Calculated properties

compound, symmetry, system, functional, remark, result
trigonal NaTi2Cl6, "P-31m, trigonal", -, PBEsol+U, -, largest atomic spin magnetic moment 1.413 Bohr magnetons
trigonal CdGa2HfO6(11-20) slab, "P-3m1, trigonal", 3.4 Å thick film, DFT-HSE06, -, calculated Eg 4.05 eV
monoclinic Na2ZnPH(1 0 0) slab, "P21/m, monoclinic", 17.9 Å thick film, r2SCAN+rVV10, -, surface energy σ 0.39 J m⁻²
tetragonal Ca4Ga8Sn3Ge, "I4/mmm, tetragonal", -, AM05, doubtful: it includes the strain energy of another functional's geometry, alloy formation enthalpy from the P4/mmm parent compounds CaGa2Sn and CaGa2Ge 5.601 meV per atom
BaScAu, P4/nmm, "(100) surface, 14.5 Å film", DFT-HSE06, -, mean density of states in a window of roughly ±0.2 eV centred on EF 0.940 states/eV per atom
triclinic Hf2Ti2Te5SSe2, "P1, triclinic", -, rev-vdW-DF2, -, mean density of states in a window of roughly ±0.4 eV centred on EF 0.416 states/eV per atom; alloy formation enthalpy from the Cm parent compounds HfTiS3Se and HfTiTe3Se 16.45 meV per atom
orthorhombic La4Pt3Zn, "Pmm2, orthorhombic", "zinc-site cadmium, 1 in every 4 substituted", DFT-r2SCAN, -, energy of substitution 0.21 eV
rhombohedral LaPdRh3Hg, "R3m, rhombohedral", -, PBEsol+SOC, -, mean density of states in a window of roughly ±0.4 eV centred on EF 1.187 states/eV per atom
rhombohedral Pd3Te8, "R-3, rhombohedral", "palladium-site tin, 1 in every 9 substituted", DFT-PBEsol, -, energy of substitution 1.19 eV
L12 TiIr3(1 1 1) slab, -, 11.1 Å thick film, r2SCAN+rVV10, -, mean density of states in a window of roughly ±0.2 eV centred on EF 0.932 states/eV per atom
TaTi2Cr3P3, Amm2, -, DFT-PBEsol, -, compression modulus 238 GPa
tetragonal Sc2HfIn, "P4/mmm, tetragonal", -, DFT-HSE06, -, mean density of states in a window of roughly ±0.2 eV centred on EF 0.735 states/eV per atom; average vF 4.005 10⁵ m/s